Computed values

1. Zn5NbZr4 in P4/mmm, tetragonal, neutral V_Zn defect (site 2 of 3), 40 atoms per supercell: DFT (r2SCAN) avg. 1NN radial relaxation around the defect (+ outward, − inward) -0.049 angstrom, maximum atomic displacement in the host lattice 0.159 angstrom
2. SnGe14C in P3m1, trigonal, neutral V_Ge defect (site 11 of 14), 48 atoms per supercell: DFT (r2SCAN) avg. 1NN radial relaxation around the defect (+ outward, − inward) -0.329 angstrom, maximum atomic displacement in the host lattice 0.350 angstrom
3. TiNa2TeO6 in R-3, rhombohedral, neutral Te_Ti defect, 40 atoms per supercell: DFT (r2SCAN) avg. 1NN radial relaxation around the defect (+ outward, − inward) 0.119 angstrom, maximum atomic displacement in the host lattice 0.240 angstrom
4. pyrite-type CdO2, neutral V_O defect, 24 atoms per supercell: DFT (r2SCAN) avg. 1NN radial relaxation around the defect (+ outward, − inward) -0.521 angstrom, maximum atomic displacement in the host lattice 0.521 angstrom
5. Al4Ru5Ta in P-1, triclinic, neutral V_Al defect (site 1 of 2), 30 atoms per supercell: DFT (r2SCAN) avg. 1NN radial relaxation around the defect (+ outward, − inward) -0.038 angstrom, maximum atomic displacement in the host lattice 0.083 angstrom
6. AlIn7As8 in I-4m2, tetragonal, neutral As_In defect (site 3 of 3), 32 atoms per supercell: DFT (PBEsol) avg. 1NN radial relaxation around the defect (+ outward, − inward) -0.018 angstrom, maximum atomic displacement in the host lattice 0.106 angstrom
7. Ni7Fe in P4/mmm, tetragonal, neutral Fe_Ni defect (site 3 of 3), 32 atoms per supercell: DFT (r2SCAN) avg. 1NN radial relaxation around the defect (+ outward, − inward) 0.005 angstrom, maximum atomic displacement in the host lattice 0.006 angstrom
8. BaO2 in Cmce, neutral Ba vacancy (site 2 of 2), 24-atom cell: DFT (r2SCAN) avg. 1NN radial relaxation around the defect (+ outward, − inward) 0.168 angstrom, maximum atomic displacement in the host lattice 0.468 angstrom
9. In5GaAs6 in P3m1, neutral As vacancy (site 3 of 6), 36-atom cell: DFT (r2SCAN) avg. 1NN radial relaxation around the defect (+ outward, − inward) -0.221 angstrom, maximum atomic displacement in the host lattice 0.403 angstrom
10. GaSc2YN4 in R3m, rhombohedral, neutral Y_Sc defect (site 3 of 4), 48 atoms per supercell: hybrid DFT (HSE06) avg. 1NN radial relaxation around the defect (+ outward, − inward) 0.084 angstrom, maximum atomic displacement in the host lattice 0.086 angstrom
11. Co6IrTa in P4/mmm, tetragonal, neutral V_Co defect (next to 8 Co and 4 Ir), 32 atoms per supercell: DFT (r2SCAN) avg. 1NN radial relaxation around the defect (+ outward, − inward) -0.037 angstrom, maximum atomic displacement in the host lattice 0.057 angstrom
12. Ga2In2S3Te in P3m1, trigonal, neutral Te_S defect (site 3 of 3), 32 atoms per supercell: r2SCAN+D3(BJ) avg. 1NN radial relaxation around the defect (+ outward, − inward) 0.115 angstrom, maximum atomic displacement in the host lattice 0.117 angstrom
13. Sn3Y2Sb in I41/amd, tetragonal, neutral Y_Sn defect (12-fold site), 24 atoms per supercell: DFT (r2SCAN) avg. 1NN radial relaxation around the defect (+ outward, − inward) -0.071 angstrom, maximum atomic displacement in the host lattice 0.400 angstrom
14. Al7InP4As4 in Pm, monoclinic, neutral V_P defect (site 4 of 4), 32 atoms per supercell: DFT (r2SCAN) avg. 1NN radial relaxation around the defect (+ outward, − inward) -0.139 angstrom, maximum atomic displacement in the host lattice 0.702 angstrom
15. PtS2 in Fd-3m, neutral S-on-Pt antisite, 24-atom cell: hybrid DFT (HSE06) avg. 1NN radial relaxation around the defect (+ outward, − inward) 0.040 angstrom, maximum atomic displacement in the host lattice 0.061 angstrom
16. InGa2P3 in Pmn21, neutral Ga-on-P antisite (next to 1 Ga and 3 In), 24-atom cell: DFT (r2SCAN) avg. 1NN radial relaxation around the defect (+ outward, − inward) 0.053 angstrom, maximum atomic displacement in the host lattice 0.102 angstrom
17. In4ZnCdO8 in R3m, rhombohedral, neutral V_In defect (6-fold site), 28 atoms per supercell: DFT (r2SCAN) avg. 1NN radial relaxation around the defect (+ outward, − inward) 0.182 angstrom, maximum atomic displacement in the host lattice 0.354 angstrom
18. Al6Cu3Ni in P3m1, trigonal, neutral V_Al defect (site 1 of 6), 30 atoms per supercell: DFT (r2SCAN) avg. 1NN radial relaxation around the defect (+ outward, − inward) -0.034 angstrom, maximum atomic displacement in the host lattice 0.156 angstrom
19. Ga8PAs7 in Fmm2, orthorhombic, neutral As_Ga defect (site 2 of 4), 32 atoms per supercell: DFT (r2SCAN) avg. 1NN radial relaxation around the defect (+ outward, − inward) 0.141 angstrom, maximum atomic displacement in the host lattice 0.188 angstrom
20. Al2InSc3N6 in Cm, monoclinic, neutral Al_Sc defect (site 3 of 3), 36 atoms per supercell: DFT (r2SCAN) avg. 1NN radial relaxation around the defect (+ outward, − inward) -0.100 angstrom, maximum atomic displacement in the host lattice 0.138 angstrom
21. AlRuTi6C4 in P-6m2, hexagonal, neutral V_C defect (site 2 of 2), 48 atoms per supercell: DFT (r2SCAN) avg. 1NN radial relaxation around the defect (+ outward, − inward) 0.077 angstrom, maximum atomic displacement in the host lattice 0.095 angstrom
22. AlGaB2P4 in Pm, monoclinic, neutral Al_Ga defect, 64 atoms per supercell: DFT (r2SCAN) avg. 1NN radial relaxation around the defect (+ outward, − inward) 0.003 angstrom, maximum atomic displacement in the host lattice 0.014 angstrom
23. IrTa7 in Pm-3, cubic, neutral Ta_Ir defect, 32 atoms per supercell: DFT (r2SCAN) avg. 1NN radial relaxation around the defect (+ outward, − inward) 0.041 angstrom, maximum atomic displacement in the host lattice 0.041 angstrom
24. Han purple (CuBaSi2O6) in I4/mmm, tetragonal, neutral V_Si defect, 40 atoms per supercell: DFT (r2SCAN) avg. 1NN radial relaxation around the defect (+ outward, − inward) 0.584 angstrom, maximum atomic displacement in the host lattice 1.050 angstrom
25. RbKZnGe in Amm2, neutral Ge vacancy (site 1 of 2), 32-atom cell: DFT (r2SCAN) avg. 1NN radial relaxation around the defect (+ outward, − inward) -0.158 angstrom, maximum atomic displacement in the host lattice 0.304 angstrom
26. Pd4Hf3Ge2Si2 in C2/m, monoclinic, neutral V_Pd defect, 33 atoms per supercell: DFT (r2SCAN) avg. 1NN radial relaxation around the defect (+ outward, − inward) -0.088 angstrom, maximum atomic displacement in the host lattice 0.216 angstrom
27. AlIn3O6 in P-6m2, hexagonal, neutral Al_In defect (5-fold site), 30 atoms per supercell: DFT (r2SCAN) avg. 1NN radial relaxation around the defect (+ outward, − inward) -0.169 angstrom, maximum atomic displacement in the host lattice 0.199 angstrom
28. RuNi3Si4 in R3, neutral Si vacancy (next to 6 Ni, 1 Ru and 6 Si), 32-atom cell: DFT (r2SCAN) avg. 1NN radial relaxation around the defect (+ outward, − inward) -0.009 angstrom, maximum atomic displacement in the host lattice 0.110 angstrom
29. Nb2TiK3O9 in P-3m1, trigonal, neutral V_O defect (next to 2 Nb), 30 atoms per supercell: DFT (r2SCAN) avg. 1NN radial relaxation around the defect (+ outward, − inward) 0.261 angstrom, maximum atomic displacement in the host lattice 0.261 angstrom
30. HfTi2C in Cmmm, neutral Ti vacancy, 36-atom cell: DFT (r2SCAN) avg. 1NN radial relaxation around the defect (+ outward, − inward) 0.075 angstrom, maximum atomic displacement in the host lattice 0.167 angstrom
31. ZnTl2SiTe4 in I-42m, tetragonal, neutral V_Tl defect, 32 atoms per supercell: DFT (r2SCAN) avg. 1NN radial relaxation around the defect (+ outward, − inward) -0.085 angstrom, maximum atomic displacement in the host lattice 0.422 angstrom
32. KVCl6 in F-43m, neutral V vacancy, 32-atom cell: DFT (r2SCAN) avg. 1NN radial relaxation around the defect (+ outward, − inward) -0.085 angstrom, maximum atomic displacement in the host lattice 1.829 angstrom